an O vacancy with 2 La in place of 2 Hf beside it near the interface of monoclinic HfO2(001) on amorphous SiO2, 0.7 Å into the monoclinic HfO2 from interface 1 by HISS (remark: one site in one model; a metastable level in HSE06; the same calculation in HSE06 missed its lab check) => transition level above valence band of monoclinic HfO2 (+2/+1) 1.31 eV, transition level above valence band of monoclinic HfO2 (+1/0) 0.69 eV
HBr on Si-terminated C54-TiSi2(111) by rev-vdW-DF2 (remark: this method missed its lab check on binding energies) => harmonic free energy of adsorption at 10 Pa (200 °C) 0.75 eV, harmonic free energy of adsorption at 10 Pa (300 °C) 0.95 eV, harmonic free energy of adsorption at 10 Pa (400 °C) 1.15 eV
reaction HI* → H* + I* on Sc/Si-terminated ScSi(010) (axes c < a < b) by harmonic transition-state theory on rev-vdW-DF2 (remark: this method missed its lab check on barriers; the saddle is mainly another motion than the bond's breaking) => log10 of the forward rate constant in s⁻¹ (200 °C) 12.0, log10 of the forward rate constant in s⁻¹ (300 °C) 12.1, log10 of the forward rate constant in s⁻¹ (400 °C) 12.2, log10 of the reaction probability per collision from the gas (300 °C) 0.0
an isolated pair of neutral Zn and Ga atoms, lowest electronic state found, relative to the separate atoms by scalar-relativistic MP2 (remark: not checked against measurements) => interaction energy (0.7 Å apart) 470.6 eV, interaction energy (0.8 Å apart) 282.6 eV, interaction energy (1 Å apart) 101.1 eV, interaction energy (1.1 Å apart) 61.56 eV, interaction energy (1.2 Å apart) 38.58 eV, interaction energy (1.3 Å apart) 24.75 eV